When In8SbAs7 in F-43m (at 600 K) is calculated with r²SCAN+rVV10, the lattice thermal conductivity is 6.5 W/m-K, the monoisotopic lattice thermal conductivity is 6.6 W/m-K, the lattice thermal conductivity at a grain size of 100 nm is 3.2 W/m-K, the thermal diffusivity of the lattice is 4.6 mm²/s, the volumetric specific heat at constant volume is 1.41 MJ/(m³ K) and the heat-capacity-weighted anharmonic phonon linewidth as a percentage of frequency is 2.4.

When anti-Ruddlesden–Popper Ba4As2O in I4/mmm is calculated with r²SCAN+rVV10 (remark: has imaginary modes), the lowest phonon frequency ω_min (imaginary shown as negative) is -94 cm⁻¹, the highest lattice vibrational frequency is 404 cm⁻¹ and the maximum longitudinal phonon frequency at the Gamma point is 301 cm⁻¹.

We ran r²SCAN on Cd2 Na1 P3 Zn2 in R-3m (for T = 300 K) and found that its a-axis lattice thermal conductivity is 4.1 W/m-K, its κL,b is 4.1 W/m-K and its κL along c is 1.1 W/m-K.

We ran r²SCAN+SOC on ordered BaZr0.5Ti0.5S3 in R-3m (remark: The undoped crystal's own electrons and holes change the coefficient by 10 μV/K or more up to 10¹⁸ per cm³ at 300 K, up to 10¹⁹ at 600 K and up to 10²⁰ at 900 K, and the second set's often at heavier doping and lower temperature too. Those values, of which some even have their sign reversed, hang on the gap, and on giving electrons and holes the same relaxation time. r2SCAN usually makes a gap too narrow. HSE06 gives these bands a gap of 0.64 eV) and found that its intrinsic Seebeck coefficient at 300 K with DOS scattering is -290 μV K⁻¹, its intrinsic Seebeck coefficient at 600 K with DOS scattering is -172 μV K⁻¹ and its intrinsic Seebeck coefficient at 900 K with DOS scattering is -126 μV K⁻¹.

When O7 Si2 Sr1 Ti1 in Cmcm (for T = 300 K) is calculated with r²SCAN, the median group velocity of heat-carrying phonons along the direction of lowest thermal conductivity is 2.7 km/s and the median τ of heat-carrying phonons along the direction of lowest κ is 5.1 ps.

Measurements on Ta5Si3 (I4/mcm) find a thermal conductivity of 9.96 W/(m K) (293 K). When tetragonal Ta5Si3 (for T = 300 K) is calculated with r²SCAN (remark: metallic, and in good metals electrons carry most of the heat; the lattice part leaves out scattering by electrons, so may be too high), the Wiedemann–Franz electronic thermal conductivity at 300 K is 9.9 W/m-K, the lattice thermal conductivity is 34 W/m-K, the monoisotopic lattice thermal conductivity is 35 W/m-K, the lattice thermal conductivity at a grain size of 100 nm is 13 W/m-K, the thermal diffusivity of the lattice is 15 mm²/s, the volumetric specific heat at constant volume is 2.32 MJ/(m³ K) and the heat-capacity-weighted anharmonic phonon linewidth as a percentage of frequency is 0.21.

We ran r²SCAN on Bi1 Cd1 O3 in R3 (for T = 300 K) and found that its κL along a in a single 100 nm grain is 2.2 W/m-K, its κL along b in a single 100 nm grain is 2.2 W/m-K and its κL ∥ c (within one 100 nm grain) is 1.6 W/m-K.

We ran r²SCAN on SrCaAl2Si2N6 in P1 (at 300 K) and found that its ω at 50% κph accumulation (100 nm grains) is 113 cm⁻¹ and its ω at 90% κph accumulation (100 nm grains) is 450 cm⁻¹.

We ran r²SCAN on Cr1 O4 Zn1 in Cmcm and found that its electron–LO-phonon coupling constant αe is 3.34, its binding energy of the electron polaron is 182 meV, its electron polaron mass is 5.2 m0, its Fröhlich α (holes) is 2.58, its hole polaron binding energy is 138 meV and its m* (hole polaron) is 2.4 m0.

We ran r²SCAN on Au3 Lu3 Sb4 in I-43d (for T = 300 K) and found that its median phonon mean free path for heat conduction is 37 nm, its median phonon group velocity (heat-carrying modes) is 1.6 km/s and its median lifetime of heat-carrying phonons is 20 ps.

When HoAgTe2 in P-421m is calculated with r²SCAN and r²SCAN+rVV10, the ε_inf is 9.92, the ionic part of the relative permittivity is 7.72, the refractive index is 3.15, the birefringence magnitude is 0.134, the reflectivity below the band gap is 0.268 and the αe is 20.6 Å³ per formula unit.

We ran r²SCAN on Cu1 Lu1 O3 in Pnma (for T = 300 K) and found that its ω at 50% κph accumulation (100 nm grains) is 82 cm⁻¹ and its ω at 90% κph accumulation (100 nm grains) is 343 cm⁻¹.

When O1 P1 Sb1 Sr4 in I4mm is calculated with HSE06+SOC, the Seebeck coefficient α at 900 K without doping is -328 μV K⁻¹.

We ran r²SCAN on S2 Zr9 in I41/amd (for T = 300 K) (remark: metallic, and in good metals electrons carry most of the heat; the lattice part leaves out scattering by electrons, so may be too high) and found that its κL along a in a single 100 nm grain is 2.8 W/m-K, its κL along b in a single 100 nm grain is 2.8 W/m-K and its κL ∥ c (within one 100 nm grain) is 2.2 W/m-K.

When Br1 Gd1 O4 W1 in P-1 is calculated with r²SCAN, the Gd phonon band center is 124 cm⁻¹, the W phonon band center is 200 cm⁻¹, the O phonon band center is 447 cm⁻¹ and the Br phonon band center is 98 cm⁻¹.

When Au1 In1 Li2 in F-43m is calculated with r²SCAN+SOC (remark: The undoped crystal's own electrons and holes change the coefficient by 10 μV/K or more up to 10²⁰ per cm³ at 300 K, up to 10²¹ at 600 K and up to 10²¹ at 900 K, and the second set's often at heavier doping and lower temperature too. Those values, of which some even have their sign reversed, hang on the overlap, and on giving electrons and holes the same relaxation time. r2SCAN can close a real gap. HSE06 gives these bands no gap), the Seebeck coefficient α at 300 K without doping is 0 μV K⁻¹, the Seebeck coefficient α at 600 K without doping is -1 μV K⁻¹ and the Seebeck coefficient α at 900 K without doping is -1 μV K⁻¹.

When Al1 C1 Mn3 in Pm-3m is calculated with r²SCAN, the avg. on-site spring constant k of Mn is 170 N/m, the avg. on-site spring constant k of Al is 92 N/m and the avg. on-site spring constant k of C is 267 N/m.

When Ru1 Sb2 Zr6 in P-62m is calculated with PBEsol+SOC, the electron-phonon coupling parameter λep is 0.82, the percentage of the electron-phonon coupling constant λ from the three lowest branches is 35 %, the superconducting Tc is 5.8 K, the anisotropic Tc is 6.5 K, the Tc (McMillan) is 6.1 K and the critical temperature Tc estimated with the Allen–Dynes equation is 6.4 K.

We ran r²SCAN on Hf1 Pt4 Sb4 Ti2 in I-42m and found that its max. longitudinal piezo coefficient e is 0.21 C m⁻², its highest longitudinal piezoelectric charge constant d is 1.7 pC/N, its largest shear piezoelectric strain coefficient is 3.4 pC/N, its magnitude of dh is 0.0 pC/N, its longitudinal piezoelectric g constant maximised over direction is 9.5 mV m/N and its maximum k_t² is 0.1 %.

When CoMn2O4 in I41/amd is calculated with r²SCAN+U and HSE06, the total (electronic + ionic) dielectric constant is 11.0.

When Ba2GaNbO6 in Fm-3m is calculated with r²SCAN, the nearest-neighbour bond length d(Nb–O) is 2.00 Å, the nearest-neighbour bond length d(Ga–O) is 2.03 Å and the nearest-neighbour bond length d(Ba–O) is 2.85 Å.

We ran r²SCAN+rVV10 on Ag1 Ba1 Bi1 S3 in P21/m (for T = 300 K) and found that its third-order anharmonic force in classically sampled thermal configurations as a percent of the harmonic force is 23, its percentage share of four-phonon interactions in the scattering of heat-conducting phonons is 15 and its Wigner coherence term as a percentage of total κL is 22.

When In1 Rb1 S2 in I4/mcm is calculated with r²SCAN+rVV10 and r²SCAN, the position of the strongest infrared absorption band is 253 cm⁻¹, the infrared intensity IIR of the strongest IR-active phonon is 472 km/mol, the infrared intensity sum is 951 km/mol and the highest longitudinal-optic (LO) polar mode frequency is 326 cm⁻¹.

We ran r²SCAN on Ca2ZrIr3 in P63/mmc and found that its a-axis plasma energy is 3.7 eV and its Drude plasma energy ħω_p in the c direction is 3.9 eV.